| Compound | Space group | System | Theory | Sb magnetic moment at the saddle point [μ_B] | Relaxation volume ΔV_rel at the transition state [Å^3] | Shortest Sb-Ni interatomic distance at the saddle point [Å] | Shortest Sb-Al interatomic distance at the saddle point [Å] |
|---|---|---|---|---|---|---|---|
| Ni2Al3 | #164 | Sb diffusion via vacancies, begun from Sb on an Ni site and an Ni vacancy, lowest pair configuration with Sb relocated to an Al site | r2SCAN | 0 | 17.9 | 2.64 | 2.79 |